Computed values

Crystal; Functional; Energy change from the start [eV]
Si: the Si(001) surface with 4 O and 1 H added, structure b82c1b; PBEsol; -7.15